Relaxed structures from a DFT study of HBr adsorbed on Si-terminated tetragonal WSi2(112) precovered with 6.4 Br per nm²

They can include metastable forms and reference structures, such as a clean host or a free molecule. Learned potentials proposed many of the starting structures, and made any amorphous part.

A slab (Br9HSi60W24), relaxed in rev-vdW-DF2 with the first 48 atoms held:
94
Lattice="12.8777 0 0 -3.2607 9.6582 0 0 0 27.5" pbc="T T F"
Si 3.079 3.092 6
Si 9.518 3.092 6
Si -0.154 6.311 6
Si 6.285 6.311 6
Si 3.051 9.531 6
Si 9.49 9.531 6
Si 5.51 2.3 6.67
Si 11.949 2.3 6.67
Si 2.276 5.519 6.67
Si 8.715 5.519 6.67
Si -0.957 8.739 6.67
Si 5.482 8.739 6.67
W 1.479 1.485 7.322
W 7.918 1.485 7.322
W 4.685 4.705 7.322
W 11.124 4.705 7.322
W 1.451 7.924 7.322
W 7.89 7.924 7.322
Si 3.887 0.671 7.973
Si 10.326 0.671 7.973
Si 0.654 3.89 7.973
Si 7.093 3.89 7.973
Si 3.86 7.109 7.973
Si 10.299 7.109 7.973
Si 3.085 3.098 8.643
Si 9.524 3.098 8.643
Si -0.148 6.317 8.643
Si 6.29 6.317 8.643
Si 3.057 9.537 8.643
Si 9.496 9.537 8.643
W 5.493 2.283 9.294
W 11.932 2.283 9.294
W 2.26 5.503 9.294
W 8.699 5.503 9.294
W -0.973 8.722 9.294
W 5.465 8.722 9.294
Si 1.462 1.468 9.946
Si 7.901 1.468 9.946
Si 4.668 4.688 9.946
Si 11.107 4.688 9.946
Si 1.435 7.907 9.946
Si 7.874 7.907 9.946
Si 3.893 0.676 10.616
Si 10.332 0.676 10.616
Si 0.66 3.896 10.616
Si 7.099 3.896 10.616
Si 3.866 7.115 10.616
Si 10.304 7.115 10.616
W 3.093 3.095 11.253
W 9.506 3.102 11.257
W -0.169 6.309 11.271
W 6.291 6.296 11.279
W 3.067 9.54 11.263
W 9.494 9.519 11.269
Si 5.506 2.297 11.883
Si 11.913 2.298 11.905
Si 2.296 5.51 11.867
Si 8.642 5.562 11.901
Si -0.97 8.724 11.879
Si 5.5 8.74 11.892
Si 7.93 1.506 12.629
Si 11.255 4.638 12.615
Si 1.473 1.451 12.762
Si 4.665 4.663 12.759
Si 1.434 7.896 12.776
Si 7.889 7.91 12.829
W 3.904 0.67 13.117
W 0.725 3.902 13.142
W 3.858 7.129 13.117
W 10.338 0.71 13.188
W 10.357 7.167 13.237
W 7.107 3.828 13.273
Si 3.082 3.032 13.859
Si -0.106 6.251 13.873
Si 6.158 6.501 13.866
Si 3.053 9.477 13.852
Si 9.488 9.493 13.857
Si 9.415 4.8 14.035
Si 5.543 2.131 14.502
Si -0.567 2.152 14.501
Si 2.387 5.535 14.485
Si -0.676 8.681 14.488
Si 5.458 8.843 14.54
Si 9.188 2.526 14.563
Br 6.549 5.062 15.668
Br 9.781 6.368 15.792
Br 5.255 2.026 16.747
Br 2.386 5.501 16.742
Br -0.662 8.701 16.742
Br -0.31 2.117 16.765
Br 8.917 2.53 16.812
Br 5.427 8.519 16.776
H 8.798 9.535 17.989
Br 8.764 8.421 18.908

A slab (Br9HSi60W24), relaxed in rev-vdW-DF2 with the first 48 atoms held:
94
Lattice="12.8777 0 0 -3.2607 9.6582 0 0 0 27.5" pbc="T T F"
Si 3.079 3.092 6
Si 9.518 3.092 6
Si -0.154 6.311 6
Si 6.285 6.311 6
Si 3.051 9.531 6
Si 9.49 9.531 6
Si 5.51 2.3 6.67
Si 11.949 2.3 6.67
Si 2.276 5.519 6.67
Si 8.715 5.519 6.67
Si -0.957 8.739 6.67
Si 5.482 8.739 6.67
W 1.479 1.485 7.322
W 7.918 1.485 7.322
W 4.685 4.705 7.322
W 11.124 4.705 7.322
W 1.451 7.924 7.322
W 7.89 7.924 7.322
Si 3.887 0.671 7.973
Si 10.326 0.671 7.973
Si 0.654 3.89 7.973
Si 7.093 3.89 7.973
Si 3.86 7.109 7.973
Si 10.299 7.109 7.973
Si 3.085 3.098 8.643
Si 9.524 3.098 8.643
Si -0.148 6.317 8.643
Si 6.29 6.317 8.643
Si 3.057 9.537 8.643
Si 9.496 9.537 8.643
W 5.493 2.283 9.294
W 11.932 2.283 9.294
W 2.26 5.503 9.294
W 8.699 5.503 9.294
W -0.973 8.722 9.294
W 5.465 8.722 9.294
Si 1.462 1.468 9.946
Si 7.901 1.468 9.946
Si 4.668 4.688 9.946
Si 11.107 4.688 9.946
Si 1.435 7.907 9.946
Si 7.874 7.907 9.946
Si 3.893 0.676 10.616
Si 10.332 0.676 10.616
Si 0.66 3.896 10.616
Si 7.099 3.896 10.616
Si 3.866 7.115 10.616
Si 10.304 7.115 10.616
W 3.085 3.077 11.276
W 9.503 3.09 11.272
W -0.139 6.321 11.264
W 6.288 6.3 11.267
W 3.04 9.541 11.261
W 9.504 9.533 11.253
Si 5.437 2.343 11.898
Si 11.968 2.291 11.868
Si 2.295 5.521 11.891
Si 8.702 5.504 11.878
Si -0.961 8.735 11.883
Si 5.448 8.737 11.908
Si 8.05 1.42 12.618
Si 1.462 7.942 12.628
Si 1.457 1.443 12.758
Si 4.682 4.691 12.827
Si 11.107 4.677 12.78
Si 7.883 7.89 12.763
W 10.397 0.683 13.142
W 0.655 3.909 13.118
W 10.314 7.109 13.118
W 7.149 3.949 13.237
W 3.873 7.149 13.186
W 3.9 0.608 13.272
Si 9.566 3.034 13.875
Si 2.956 3.27 13.86
Si -0.148 6.256 13.855
Si 6.28 6.278 13.855
Si 9.493 9.47 13.86
Si 6.205 1.591 14.036
Si 12.06 2.315 14.485
Si 8.982 5.471 14.489
Si 2.277 5.608 14.541
Si -0.92 8.563 14.503
Si 5.849 8.597 14.513
Si 2.724 8.974 14.544
Br 3.334 1.833 15.665
Br 6.56 3.17 15.793
Br 12.064 2.284 16.742
Br 8.982 5.496 16.746
Br -1.215 8.468 16.749
Br 2.288 5.269 16.779
Br 6.08 8.542 16.757
Br 2.442 8.92 16.815
H 5.219 1.264 18.302
Br 4.868 2.405 19.117

A slab (Br9HSi60W24), relaxed in rev-vdW-DF2 with the first 48 atoms held:
94
Lattice="12.8777 0 0 -3.2607 9.6582 0 0 0 27.5" pbc="T T F"
Si 3.079 3.092 6
Si 9.518 3.092 6
Si -0.154 6.311 6
Si 6.285 6.311 6
Si 3.051 9.531 6
Si 9.49 9.531 6
Si 5.51 2.3 6.67
Si 11.949 2.3 6.67
Si 2.276 5.519 6.67
Si 8.715 5.519 6.67
Si -0.957 8.739 6.67
Si 5.482 8.739 6.67
W 1.479 1.485 7.322
W 7.918 1.485 7.322
W 4.685 4.705 7.322
W 11.124 4.705 7.322
W 1.451 7.924 7.322
W 7.89 7.924 7.322
Si 3.887 0.671 7.973
Si 10.326 0.671 7.973
Si 0.654 3.89 7.973
Si 7.093 3.89 7.973
Si 3.86 7.109 7.973
Si 10.299 7.109 7.973
Si 3.085 3.098 8.643
Si 9.524 3.098 8.643
Si -0.148 6.317 8.643
Si 6.29 6.317 8.643
Si 3.057 9.537 8.643
Si 9.496 9.537 8.643
W 5.493 2.283 9.294
W 11.932 2.283 9.294
W 2.26 5.503 9.294
W 8.699 5.503 9.294
W -0.973 8.722 9.294
W 5.465 8.722 9.294
Si 1.462 1.468 9.946
Si 7.901 1.468 9.946
Si 4.668 4.688 9.946
Si 11.107 4.688 9.946
Si 1.435 7.907 9.946
Si 7.874 7.907 9.946
Si 3.893 0.676 10.616
Si 10.332 0.676 10.616
Si 0.66 3.896 10.616
Si 7.099 3.896 10.616
Si 3.866 7.115 10.616
Si 10.304 7.115 10.616
W 3.085 3.077 11.278
W 9.503 3.09 11.271
W -0.139 6.321 11.265
W 6.288 6.299 11.266
W 3.04 9.541 11.257
W 9.504 9.534 11.253
Si 5.437 2.343 11.899
Si 11.968 2.29 11.869
Si 2.294 5.521 11.892
Si 8.702 5.504 11.878
Si -0.961 8.735 11.883
Si 5.447 8.737 11.905
Si 8.049 1.42 12.616
Si 1.464 7.944 12.63
Si 1.459 1.443 12.76
Si 4.682 4.691 12.826
Si 11.107 4.677 12.778
Si 7.884 7.89 12.762
W 10.396 0.683 13.145
W 0.654 3.909 13.119
W 10.315 7.109 13.118
W 7.15 3.949 13.236
W 3.874 7.148 13.186
W 3.901 0.608 13.273
Si 9.565 3.034 13.874
Si 2.953 3.275 13.864
Si -0.15 6.256 13.854
Si 6.281 6.275 13.852
Si 9.493 9.47 13.86
Si 6.206 1.582 14.033
Si 12.058 2.317 14.487
Si 8.987 5.466 14.489
Si 2.27 5.614 14.54
Si -0.921 8.566 14.502
Si 5.848 8.59 14.504
Si 2.725 8.964 14.562
Br 3.345 1.838 15.668
Br 6.58 3.153 15.789
Br 12.043 2.279 16.744
Br 8.997 5.484 16.743
Br -1.208 8.463 16.748
Br 2.269 5.294 16.782
Br 6.107 8.434 16.766
Br 2.458 8.976 16.81
H 8.736 0.921 18
Br 8.37 1.94 18.956

A slab (Br9HSi60W24), relaxed in rev-vdW-DF2 with the first 48 atoms held:
94
Lattice="12.8777 0 0 -3.2607 9.6582 0 0 0 27.5" pbc="T T F"
Si 3.079 3.092 6
Si 9.518 3.092 6
Si -0.154 6.311 6
Si 6.285 6.311 6
Si 3.051 9.531 6
Si 9.49 9.531 6
Si 5.51 2.3 6.67
Si 11.949 2.3 6.67
Si 2.276 5.519 6.67
Si 8.715 5.519 6.67
Si -0.957 8.739 6.67
Si 5.482 8.739 6.67
W 1.479 1.485 7.322
W 7.918 1.485 7.322
W 4.685 4.705 7.322
W 11.124 4.705 7.322
W 1.451 7.924 7.322
W 7.89 7.924 7.322
Si 3.887 0.671 7.973
Si 10.326 0.671 7.973
Si 0.654 3.89 7.973
Si 7.093 3.89 7.973
Si 3.86 7.109 7.973
Si 10.299 7.109 7.973
Si 3.085 3.098 8.643
Si 9.524 3.098 8.643
Si -0.148 6.317 8.643
Si 6.29 6.317 8.643
Si 3.057 9.537 8.643
Si 9.496 9.537 8.643
W 5.493 2.283 9.294
W 11.932 2.283 9.294
W 2.26 5.503 9.294
W 8.699 5.503 9.294
W -0.973 8.722 9.294
W 5.465 8.722 9.294
Si 1.462 1.468 9.946
Si 7.901 1.468 9.946
Si 4.668 4.688 9.946
Si 11.107 4.688 9.946
Si 1.435 7.907 9.946
Si 7.874 7.907 9.946
Si 3.893 0.676 10.616
Si 10.332 0.676 10.616
Si 0.66 3.896 10.616
Si 7.099 3.896 10.616
Si 3.866 7.115 10.616
Si 10.304 7.115 10.616
W 3.085 3.077 11.279
W 9.504 3.09 11.271
W -0.139 6.321 11.263
W 6.288 6.299 11.269
W 3.04 9.54 11.257
W 9.504 9.534 11.252
Si 5.437 2.342 11.901
Si 11.967 2.291 11.867
Si 2.295 5.521 11.892
Si 8.702 5.504 11.879
Si -0.96 8.736 11.883
Si 5.447 8.737 11.905
Si 8.05 1.419 12.615
Si 1.464 7.945 12.629
Si 1.46 1.444 12.759
Si 4.683 4.691 12.829
Si 11.106 4.676 12.775
Si 7.884 7.89 12.762
W 10.397 0.682 13.142
W 0.652 3.91 13.117
W 10.315 7.109 13.117
W 7.151 3.948 13.237
W 3.872 7.149 13.188
W 3.901 0.609 13.273
Si 9.566 3.032 13.873
Si 2.952 3.281 13.865
Si -0.153 6.257 13.852
Si 6.282 6.274 13.858
Si 9.493 9.47 13.859
Si 6.209 1.581 14.035
Si 12.06 2.314 14.484
Si 8.996 5.461 14.488
Si 2.253 5.623 14.539
Si -0.923 8.569 14.503
Si 5.844 8.591 14.5
Si 2.721 8.964 14.563
Br 3.345 1.843 15.668
Br 6.577 3.148 15.793
Br 12.06 2.281 16.742
Br 9.007 5.483 16.742
Br -1.212 8.465 16.748
Br 2.222 5.299 16.776
Br 6.101 8.561 16.764
Br 2.449 8.969 16.812
H 5.591 6.329 17.982
Br 5.557 5.217 18.905

A slab (Br9HSi60W24), relaxed in rev-vdW-DF2 with the first 48 atoms held:
94
Lattice="12.8777 0 0 -3.2607 9.6582 0 0 0 27.5" pbc="T T F"
Si 3.079 3.092 6
Si 9.518 3.092 6
Si -0.154 6.311 6
Si 6.285 6.311 6
Si 3.051 9.531 6
Si 9.49 9.531 6
Si 5.51 2.3 6.67
Si 11.949 2.3 6.67
Si 2.276 5.519 6.67
Si 8.715 5.519 6.67
Si -0.957 8.739 6.67
Si 5.482 8.739 6.67
W 1.479 1.485 7.322
W 7.918 1.485 7.322
W 4.685 4.705 7.322
W 11.124 4.705 7.322
W 1.451 7.924 7.322
W 7.89 7.924 7.322
Si 3.887 0.671 7.973
Si 10.326 0.671 7.973
Si 0.654 3.89 7.973
Si 7.093 3.89 7.973
Si 3.86 7.109 7.973
Si 10.299 7.109 7.973
Si 3.085 3.098 8.643
Si 9.524 3.098 8.643
Si -0.148 6.317 8.643
Si 6.29 6.317 8.643
Si 3.057 9.537 8.643
Si 9.496 9.537 8.643
W 5.493 2.283 9.294
W 11.932 2.283 9.294
W 2.26 5.503 9.294
W 8.699 5.503 9.294
W -0.973 8.722 9.294
W 5.465 8.722 9.294
Si 1.462 1.468 9.946
Si 7.901 1.468 9.946
Si 4.668 4.688 9.946
Si 11.107 4.688 9.946
Si 1.435 7.907 9.946
Si 7.874 7.907 9.946
Si 3.893 0.676 10.616
Si 10.332 0.676 10.616
Si 0.66 3.896 10.616
Si 7.099 3.896 10.616
Si 3.866 7.115 10.616
Si 10.304 7.115 10.616
W 3.084 3.077 11.277
W 9.504 3.091 11.272
W -0.139 6.32 11.265
W 6.288 6.3 11.267
W 3.04 9.541 11.258
W 9.504 9.533 11.252
Si 5.436 2.343 11.899
Si 11.968 2.291 11.867
Si 2.295 5.521 11.891
Si 8.701 5.504 11.878
Si -0.961 8.735 11.883
Si 5.447 8.737 11.907
Si 8.051 1.419 12.617
Si 1.464 7.944 12.63
Si 1.459 1.442 12.757
Si 4.681 4.69 12.829
Si 11.107 4.678 12.777
Si 7.883 7.89 12.763
W 10.397 0.683 13.141
W 0.655 3.909 13.12
W 10.314 7.109 13.117
W 7.149 3.949 13.238
W 3.873 7.148 13.186
W 3.899 0.609 13.272
Si 9.565 3.035 13.875
Si 2.955 3.267 13.862
Si -0.149 6.257 13.855
Si 6.28 6.278 13.855
Si 9.493 9.47 13.859
Si 6.207 1.575 14.031
Si 12.055 2.316 14.477
Si 8.975 5.474 14.487
Si 2.282 5.605 14.537
Si -0.922 8.565 14.503
Si 5.845 8.597 14.512
Si 2.718 8.958 14.565
Br 3.339 1.833 15.671
Br 6.575 3.148 15.795
Br 8.988 5.499 16.743
Br -1.218 8.454 16.744
Br 12.05 2.241 16.752
Br 2.289 5.285 16.779
Br 6.072 8.537 16.756
Br 2.428 8.955 16.808
H -0.754 4.554 18.17
Br -0.803 5.351 19.369

A slab (Br8Si60W24), relaxed in rev-vdW-DF2 with the first 48 atoms held:
92
Lattice="12.8777 0 0 -3.2607 9.6582 0 0 0 27.5" pbc="T T F"
Si 3.079 3.092 6
Si 9.518 3.092 6
Si -0.154 6.311 6
Si 6.285 6.311 6
Si 3.051 9.531 6
Si 9.49 9.531 6
Si 5.51 2.3 6.67
Si 11.949 2.3 6.67
Si 2.276 5.519 6.67
Si 8.715 5.519 6.67
Si -0.957 8.739 6.67
Si 5.482 8.739 6.67
W 1.479 1.485 7.322
W 7.918 1.485 7.322
W 4.685 4.705 7.322
W 11.124 4.705 7.322
W 1.451 7.924 7.322
W 7.89 7.924 7.322
Si 3.887 0.671 7.973
Si 10.326 0.671 7.973
Si 0.654 3.89 7.973
Si 7.093 3.89 7.973
Si 3.86 7.109 7.973
Si 10.299 7.109 7.973
Si 3.085 3.098 8.643
Si 9.524 3.098 8.643
Si -0.148 6.317 8.643
Si 6.29 6.317 8.643
Si 3.057 9.537 8.643
Si 9.496 9.537 8.643
W 5.493 2.283 9.294
W 11.932 2.283 9.294
W 2.26 5.503 9.294
W 8.699 5.503 9.294
W -0.973 8.722 9.294
W 5.465 8.722 9.294
Si 1.462 1.468 9.946
Si 7.901 1.468 9.946
Si 4.668 4.688 9.946
Si 11.107 4.688 9.946
Si 1.435 7.907 9.946
Si 7.874 7.907 9.946
Si 3.893 0.676 10.616
Si 10.332 0.676 10.616
Si 0.66 3.896 10.616
Si 7.099 3.896 10.616
Si 3.866 7.115 10.616
Si 10.304 7.115 10.616
W 3.093 3.095 11.252
W 9.506 3.102 11.258
W -0.169 6.31 11.271
W 6.29 6.297 11.278
W 3.067 9.54 11.264
W 9.494 9.519 11.268
Si 5.506 2.296 11.883
Si 11.914 2.298 11.907
Si 2.296 5.51 11.868
Si 8.642 5.563 11.899
Si -0.971 8.723 11.878
Si 5.5 8.741 11.891
Si 7.93 1.505 12.629
Si 11.257 4.639 12.617
Si 1.472 1.451 12.763
Si 4.664 4.663 12.758
Si 1.434 7.896 12.778
Si 7.888 7.91 12.828
W 3.902 0.67 13.118
W 0.725 3.902 13.142
W 3.859 7.129 13.118
W 10.339 0.71 13.186
W 10.355 7.168 13.238
W 7.105 3.827 13.272
Si 3.082 3.032 13.858
Si -0.106 6.253 13.874
Si 6.159 6.493 13.863
Si 3.056 9.475 13.855
Si 9.486 9.497 13.855
Si 9.412 4.796 14.03
Si 5.543 2.126 14.501
Si -0.566 2.156 14.512
Si 2.385 5.537 14.483
Si -0.691 8.69 14.487
Si 5.478 8.832 14.539
Si 9.187 2.522 14.563
Br 6.546 5.055 15.667
Br 9.783 6.367 15.796
Br 5.244 2.026 16.747
Br 2.39 5.502 16.742
Br -0.686 8.716 16.745
Br -0.337 2.095 16.757
Br 8.898 2.525 16.809
Br 5.477 8.506 16.782
